Computed values

| Compound | Space group | System | Functional | Remark | Result |
|---|---|---|---|---|---|
| amorphous InGaZnO4 with 6.9 OH per nm² | - | etch step *Ga + *OH + HF(g) + NH3(g) → *Ga-F + H2O(g) + NH3(g) (HF turning OH into H2O, with NH3 as the proton's relay, with its F going to Ga), 1.16 nm² cell | r2SCAN+rVV10 | one patch of a glass that a learned potential made; the saddle covers only a later part of the step; the surface is metastable, as it has a lower form | gallium-fluorine distance in the transition-state geometry, for the bond that forms 2.26 Å; nitrogen-hydrogen distance in the transition-state geometry, for the bond that forms 1.02 Å; oxygen-hydrogen distance in the transition-state geometry, for the bond that forms 1.14 Å; F-H separation at the saddle point (bond broken in the reaction) 1.92 Å; N-H separation at the saddle point (bond broken in the reaction) 1.37 Å; O-Ga separation at the saddle point (bond broken in the reaction) 1.87 Å |
| diffusion of the Al self-interstitial along the Σ9 (221)[1-10] symmetric tilt grain boundary in CsCl-type NiAl | - | - | PBEsol | not checked against measurements; the defect's lowest form includes an antisite, and might come apart | ΔE_seg (reference: same defect in bulk NiAl, negative = segregation favored) -4.89 eV |
| quartz (SiO2) | No. 154 | N-for-O substitution, charge +1, spin 1, about C1 symmetry, nucleus: O with 2 Si at 1.58 to 1.63 Å, 2.67 Å from the atom with the most spin | PBEsol on HSE06 geometries | HSE06, which gave the structure, may spread the hole too far | isotropic ¹⁷O hyperfine constant A_iso 0.36 MHz; anisotropic ¹⁷O hyperfine coupling constant b (A∥ = a + 2b) -4.44 MHz; CQ(¹⁷O) -4.91 MHz; net unpaired spin inside the atomic Voronoi polyhedron 0.062 electrons |
| O-site Cl dopant in amorphous InGaZnO (In/Ga/Zn = 1/2/1) | - | at an O site originally bonded to Ga at 1.95 Å, Ga at 1.98 Å, Zn at 2.03 Å, In at 2.16 Å | HSE06 | a learned potential made the glass; not checked against measurements; one site in one model | reaction energy for filling the oxygen vacancy with ½Cl2 (charge state 0 → +1, Fermi level at the CBM, negative if favorable) -1.87 eV; reaction energy for filling the oxygen vacancy with ½Cl2 (charge state +2 → +1, Fermi level at the CBM, negative if favorable) -2.29 eV |
| amorphous 2:2:1 indium-gallium-zinc oxide | - | O atom (bonded to 1 In, 1 Ga and 1 Zn at 1.85 to 2.08 Å), defect-free, quenched sample 4 | r2SCAN | such values missed their lab check; a learned potential made the glass | NQCC C_Q for ¹⁷O 4.94 MHz; ηQ 0.44 |
| argutite (GeO2) | - | Cl-for-O substitution, charge +1, no free-carrier scattering, 1e20 defects/cm³, averaged over directions | r2SCAN + T-matrix and Boltzmann transport | this method missed its lab check on dopants that give free carriers; the defect's scattering is probably a little low; rough, as an atom is too loosely held to be harmonic | lattice contribution to the thermal conductivity at 200 K 67.8 W/m-K; lattice contribution to the thermal conductivity at 400 K 31.3 W/m-K; lattice contribution to the thermal conductivity at 600 K 20.5 W/m-K |
| 3C-SiC (F-43m) with P on 0.926% of the C sites (4.5×10²⁰ cm⁻³) | - | periodic array of neutral dopants, at the undoped r2SCAN lattice, no spin-orbit coupling | LAK on r2SCAN geometries | not checked against measurements | EF − EC (undoped host with the same number of electrons in jellium) 0.296 eV |
| anatase TiO2 supercell of 16 formula units with 1 Al and 1 Sb substituting for Ti | - | lowest arrangement found, stress-free, space group Pmm2, the ideal anatase cell's axes a ≤ b | PBEsol | the same calculation in PBEsol on the r2SCAN+rVV10 structure missed its lab check | optical dielectric constant along the a axis 6.36; ε^∞_bb 6.33; ε^∞_cc 5.89 |
| amorphous In-Ga-Zn oxide (In:Ga:Zn = 3:1:1) | - | O atom (bonded to 4 In; 3.22 Å from the defect) at an O vacancy (charge 0; the missing O was bonded to 1 In and 3 Zn; nearest metals In at 1.2 Å, Zn at 2.0 Å, Zn at 2.4 Å, Zn at 2.8 Å and Zn at 3.3 Å) | LAK on r2SCAN geometries | such values missed their lab check; a learned potential made the glass | NQCC C_Q for ¹⁷O -1.51 MHz |
| vacuum-separated HfO2 (100) slab containing 8 cation planes and constructed from the tetragonal structure (space group P42/nmc) | - | indexed on a 3.6 × 3.6 × 5.2 Å cell, with 3 × (O replaced by NH) on each face per 37 Å² cell | HSE06 on r2SCAN+rVV10 geometries | not checked against measurements; it may have no barrier to the lower form; sensitive to the arrangement of H; only metastable | absolute difference in E_vac between the top and bottom surfaces 0.01 eV |
| HfAu | P4/nmm | - | PBEsol + Boltzmann transport with electron-phonon scattering | the same calculation in r2SCAN missed its lab check | ρph along the a axis at 295 K 13.1 μΩ cm; c-axis phonon-limited resistivity at 295 K 22.1 μΩ cm; phonon-limited ρ (295 K, from direction-averaged σ) 15.2 μΩ cm; carrier mean free path of the electrons at 295 K, as the ρλ product over the electron-phonon resistivity 9.03 nm |
| two-atom system of uncharged Co and Kr in free space | - | lowest electronic state found, relative to the separate atoms | scalar-relativistic Hartree-Fock | not checked against measurements | interaction potential at an internuclear distance of 0.25 Å 9974.8 eV; interaction potential at an internuclear distance of 0.3 Å 6604.4 eV; interaction potential at an internuclear distance of 0.35 Å 4385.2 eV; interaction potential at an internuclear distance of 0.4 Å 3002.6 eV; interaction potential at an internuclear distance of 0.45 Å 2142.6 eV; interaction potential at an internuclear distance of 0.5 Å 1578.9 eV |
| ZnTe | No. 216 | C interstitial defect | DD-RSH-CAM | a lower state may be missing; spin-orbit coupling matters here, and is left out; this method missed its lab check | (+/0) level relative to the valence band maximum 0.95 eV; (+/0) level's depth below the conduction band minimum 1.85 eV; (0/−) level relative to the valence band maximum 1.51 eV; (0/−) level's depth below the conduction band minimum 1.30 eV; (−/2−) level relative to the valence band maximum 2.19 eV; (−/2−) level's depth below the conduction band minimum 0.61 eV |
| amorphous 1:1:4 indium-gallium-zinc oxide | - | In atom (with a share of the trapped electrons; neighbours O at 2.08, 2.11 and 2.12 Å; nearest metal In at 2.76 Å; 3.77 Å from the defect) at interstitial H (charge -1; as a hydroxyl; nearest metals Zn at 2.4 Å, Zn at 2.4 Å, Ga at 3.1 Å, In at 3.4 Å and Ga at 3.4 Å) | LAK on r2SCAN geometries | such values missed their lab check, which had only other elements; a learned potential made the glass; metals trap two of the electrons, and in HSE06 such forms are almost never as stable as charge +1 | ¹¹⁵In C_Q -208 MHz; ηQ 0.66 |
| B-decorated Σ9 (221)[1-10] symmetric tilt grain boundary in fcc Rh | - | 1.15 solute atoms per nm² | RPBE | the same calculation in r2SCAN missed its lab check | ΔE_seg of the lowest-energy segregation site vs. the most stable bulk Rh site (negative = favourable) -0.91 eV |
| fluorinated α-Al2O3(0001) with 15.3 F/nm² | - | reaction Al* + 3 F* + 3 C2H6(g) → Al vacancy + Al(C2H5)3(g) + 3 HF(g) at a top Al atom (originally bonded to 3 O and 3 F), 1.37 nm² cell | RPBE//r2SCAN+rVV10 | r2SCAN+rVV10 missed its lab check on which materials etch | net reaction energy per atom removed 8.44 eV |